First-principles data

reaction H2* → 2 H* on Ru(0001) precovered with 2.5 chd per nm², 1.59 nm² cell, chd: 1,3-cyclohexadiene / optB88-vdW//rev-vdW-DF2 (remark: not checked against measurements; an adsorbed state may be short-lived) / reaction energy (each species adsorbed separately) -0.70 eV
the reaction H2* + F* → HF* + H* on Mo(110) precovered with 7.1 F per nm², 1.12 nm² cell / optB88-vdW//rev-vdW-DF2 (remark: not checked against measurements; the layer rearranges into a higher form than its reference, and a lower one may exist; an adsorbed state may be short-lived) / reaction energy (each species adsorbed separately) 0.38 eV